Simulation summary

According to DD-PBE0, chlorine incorporated in place of oxygen in an amorphous In-Ga-O network (In-to-Ga ratio of 2 to 1) (original O-site coordination: 1 Ga + 2 In at 1.85, 2.07 and 2.11 Å, respectively) (remark: a learned potential made the glass; not checked against measurements; one site in one model; may include the glass's own relaxation) has a (1+/1-) transition level below the conduction band of -1.24 eV.
According to r²SCAN, interstitial O2 in a-InGaZnO4 (cooling rate 270 K/ps) (site: beside a void, form at q = 0: triplet O2, metal bonds: none on either O) (remark: a learned potential made the glass; not checked against measurements, and a related check on crystals missed; one site in one model) has a (0/2-) transition level below the conduction band of 0.46 eV, a (0/1-) acceptor level below the conduction band of 0.75 eV and a (1-/2-) double acceptor level below the conduction band of 0.18 eV.
At the HSE06 level, nitrogen incorporated in place of oxygen in an amorphous In-Ga-O network (In-to-Ga ratio of 1 to 5) (on a threefold-coordinated O site with Ga (1.82, 1.85 Å) and In (2.13 Å) neighbors in the pristine host) (remark: a learned potential made the glass; not checked against measurements, and a related check on crystals missed; the RPA puts such levels lower in energy; one site in one model) shows a (1+/1-) transition level below the conduction band of 1.31 eV.
At the DD-PBE0 level, nitrogen incorporated in place of oxygen in an amorphous In-Ga-O network (In-to-Ga ratio of 1 to 1) (O site originally coordinated by two Ga at 1.82 and 2.01 Å and two In at 2.16 and 2.20 Å) (remark: a learned potential made the glass; not checked against measurements, and a related check on crystals missed; a single hole may be bound too weakly; one site in one model) shows a (1+/0) donor level below the conduction band of -0.01 eV and a (1+/0) donor level above the valence band of 3.51 eV.
According to HSE06 (relaxed in HSE06), O_i defect in amorphous In-Zn oxide, cation ratio In:Zn = 1:2 (at a site where it rests at charge 0 as a peroxide ion, with O bonded to Zn at 1.94 Å, In at 2.29 Å, In at 2.55 Å, and O bonded to Zn at 1.99 Å, In at 2.18 Å) (remark: a learned potential made the glass; not checked against measurements, and a related check on crystals missed; the RPA puts such levels lower in energy; one site in one model) has a (0/2-) transition level below the conduction band of 1.15 eV.
At the DD-PBE0 level, chlorine incorporated in place of oxygen in an amorphous In-Ga-O network (In-to-Ga ratio of 1 to 2) (original O-site coordination: 1 Ga + 2 In at 1.82, 2.10 and 2.21 Å, respectively) (remark: a learned potential made the glass; not checked against measurements; one site in one model; includes a lasting rearrangement of the glass) shows a (1+/1-) transition level below the conduction band of -0.13 eV.
According to HISS, the O-site N dopant in amorphous InGaZnO (In/Ga/Zn = 3/1/1) (original O-site coordination: 1 Zn + 2 In at 1.92, 2.06 and 2.08 Å, respectively) (remark: a learned potential made the glass; not checked against measurements, and a related check on crystals missed; a single hole may be bound too weakly; one site in one model) has a (1+/0) donor level below the conduction band of 1.24 eV, a (0/1-) acceptor level below the conduction band of 0.76 eV, a (1+/0) donor level above the valence band of 1.79 eV and a (0/1-) acceptor level above the valence band of 2.27 eV.
According to HSE06, oxygen interstitial defect in amorphous In-Ga-Zn oxide of metal composition In:Ga:Zn = 1:1:2 (site geometry at q = 0: peroxide, O(1)–Zn 1.96 Å, O(1)–In 2.16 Å, O(2)–Zn 2.00, 2.25 Å) (remark: a learned potential made the glass; not checked against measurements, and a related check on crystals missed; a single hole may be bound too weakly; one site in one model) has a (0/1-) acceptor level below the conduction band of 0.35 eV, a (1-/2-) double acceptor level below the conduction band of 1.32 eV, a (0/1-) acceptor level above the valence band of 2.21 eV and a (1-/2-) double acceptor level above the valence band of 1.25 eV.
At the r²SCAN level, an O vacancy holding two H in amorphous In-Ga-Zn oxide (In:Ga:Zn = 2:3:1) (averaged across sites) (remark: a learned potential made the glass; not checked against measurements; the RPA puts such levels lower in energy) shows a (2+/0) transition level below the conduction band of -0.68 eV and a depth of the ε(+2/0) transition level below the CBM, after any downhill hop at each charge of -0.65 eV.
At the r²SCAN level, the O-site F dopant in amorphous InGaZnO (In/Ga/Zn = 2/1/3) (at an O site originally bonded to Ga at 1.84 Å, Zn at 2.00 Å, Ga at 2.15 Å, In at 2.18 Å) (remark: a learned potential made the glass; not checked against measurements; one site in one model; in a larger cell the conduction band may take its electrons) shows a (1+/1-) transition level below the conduction band of -0.69 eV.
According to r²SCAN, interstitial H in amorphous In-Zn oxide (In:Zn = 1:3) (153-atom sample no. 2) (remark: a learned potential made the glass; not checked against measurements; the RPA puts such levels lower in energy) has an Ec − E(+1/-1) between the ground-state sites of the two charge states (q = -1: hydride only) of -1.39 eV.
According to HISS, nitrogen incorporated in place of oxygen in an amorphous In-Zn-O network (In-to-Zn ratio of 2 to 1) (at an O site originally bonded to Zn at 1.87 Å, In at 2.04 Å, Zn at 2.05 Å) (remark: a learned potential made the glass; not checked against measurements, and a related check on crystals missed; a single hole may be bound too weakly; one site in one model) has a (1+/0) donor level below the conduction band of 0.77 eV, a (0/1-) acceptor level below the conduction band of 0.29 eV, a (1+/0) donor level above the valence band of 1.98 eV and a (0/1-) acceptor level above the valence band of 2.45 eV.
According to HSE06, fluorine incorporated in place of oxygen in an amorphous In-Ga-O network (In-to-Ga ratio of 3 to 1) (on a threefold-coordinated O site with Ga (1.93, 1.93 Å) and In (2.13 Å) neighbors in the pristine host) (remark: a learned potential made the glass; not checked against measurements; one site in one model; in a larger cell the conduction band may take its electrons) has a (1+/1-) transition level below the conduction band of -1.93 eV.
According to DD-PBE0, the O-site N dopant in amorphous InGaZnO (In/Ga/Zn = 5/1/6) (O site, d(O–Zn) = 1.91, 1.93, 1.94, 1.98 Å in the pristine structure) (remark: a learned potential made the glass; not checked against measurements, and a related check on crystals missed; a single hole may be bound too weakly; one site in one model) has a (1+/0) donor level below the conduction band of 1.48 eV, a (0/1-) acceptor level below the conduction band of 1.15 eV, a (1+/0) donor level above the valence band of 1.43 eV and a (0/1-) acceptor level above the valence band of 1.76 eV.
According to HSE06 (relaxed in HSE06), oxygen interstitial defect in amorphous In-Ga-Zn oxide of metal composition In:Ga:Zn = 1:4:1 (at a site where it rests at charge 0 as a peroxide ion, with O bonded to In at 2.17 Å, In at 2.23 Å, and O bonded to Ga at 1.93 Å, Ga at 2.02 Å) (remark: a learned potential made the glass; not checked against measurements, and a related check on crystals missed; the RPA puts such levels lower in energy; one site in one model) has a (0/2-) transition level below the conduction band of 1.14 eV.
At the DD-PBE0 level, the +2 charge state of the peroxide created when holes self-trap in amorphous 1:3:6 In-Ga-Zn oxide (average for sites at the top of the valence band) (remark: a learned potential made the glass; not checked against measurements, and a related check on crystals missed) shows a (2+/0) transition level below the conduction band of 2.45 eV and a (2+/0) transition level above the valence band of 1.24 eV.